We ran r2SCAN+rVV10 on Ba3Al2P4 in Pnma and found that its calculated band gap is 1.56 eV.
We ran r2SCAN on Ho3Ni6Si2 in Im-3m and found that its V/N is 14.8 Å³ per atom.
We ran r2SCAN on Sr2La8GeSi5O26 in P1 and found that its formation enthalpy is -3.47 eV per atom.
When the (111) surface of SrGd2BeO5 in Pna21 is calculated with r2SCAN, the γ_surf is 1.31 J/m2.
We ran r2SCAN, against HSE06's band edges on interstitial O in SrCa3Ti4O12 in Pm and found that its donor transition level below the conduction band minimum is 2.84 eV, its acceptor energy level EA measured from the top of the valence band is 2.38 eV and its trap depth of the deepest defect level, relative to the nearest band edge is 1.49 eV.
When P_i in Nb3C in Pmmn is calculated with r2SCAN (remark: with one C atom pushed out of its site, with the framework broken), the binding energy of a single interstitial P atom is -0.33 eV.
When BaS3 in P-42_1m is calculated with HSE06, the formation enthalpy is -1.19 eV per atom.
We ran r2SCAN+rVV10, without spin-orbit coupling, at 300 K on ordered Mg0.5Hg0.5Se in P-4m2 and found that its electron DOS mass is 0.12 m0 and its hole DOS mass is 1.55 m0.
We ran r2SCAN on Ta4CoBe in P4/mcc and found that its magnetization M is 0.00 Bohr magnetons per atom.
When Mg8HgZn3Te12 in P1 is calculated with r2SCAN+rVV10, the magnetization M is 0.00 Bohr magnetons per atom.
When perovskite BaHfS3 is calculated with r2SCAN+rVV10, the V/N is 24.4 Å³ per atom.
We ran r2SCANh on YSc15Mo8O48 in Fmm2 and found that its formation enthalpy is -3.06 eV per atom.
When Y3HgTe2 in Immm is calculated with r2SCAN+rVV10, the mass density is 6.98 g cm⁻³, the energy relative to competing phases is 9 meV per atom, the crystal binding energy relative to isolated atoms is 4.39 eV per atom and the DOS at the Fermi level is 0.38 per eV per atom.
We ran r2SCAN+rVV10 on La2SnO in Cmcm and found that its mass density is 6.26 g cm⁻³, its energy relative to competing phases is 27 meV per atom, its crystal binding energy relative to isolated atoms is 5.78 eV per atom and its DOS at the Fermi level is 0.09 per eV per atom.
We ran r2SCAN+rVV10 on V_Te^{×} in Bi2MgTe4 in R-3m (Te-rich) and found that its formation energy is 1.89 eV.
When HfGa in P4/mmm is calculated with r2SCAN+rVV10, the magnetization M is 0.00 Bohr magnetons per atom.
When Mg4O(AsO4)2 in P2_1/c is calculated with DD-r2SCANH with spin-orbit coupling, the DD-r2SCANH minimum direct gap minus fundamental gap is 0.00 eV.
When V_W^{×} in ZrWO4 in I4_1/amd is calculated with r2SCAN+U, the net moment change per monovacancy (ΔM_vac) is -6 μ_B.
When Mg2GeO4 (Fd-3m) is measured, the density is 4.389 g/cm³ (spinel, single crystal, 298 K). We ran r2SCAN on Mg2GeO4 in Fd-3m and found that its mass density is 4.39 g cm⁻³, its energy relative to competing phases is -18 meV per atom and its crystal binding energy relative to isolated atoms is 5.23 eV per atom.
When Co8Al16O in R-3m (no spin) is calculated with r2SCAN, the calculated band gap is 0.00 eV.
Experimentally, LiAlO2 (I41/amd) has a density of 3.51 g/cm³ (δ). When LiAlO2 in I41/amd is calculated with r2SCAN, the mass density is 3.53 g cm⁻³, the energy relative to competing phases is 35 meV per atom and the crystal binding energy relative to isolated atoms is 5.65 eV per atom.
When the NdVGe3 (11-20) surface in P6_3/mmc is calculated with r2SCAN, the WF is 4.44 eV.
We ran r2SCAN on the (111) surface of V8N in C2/m and found that its γ_surf is 2.82 J/m2.
When D019 WIr3 is calculated with r2SCAN+rVV10, the bulk modulus B is 393 GPa.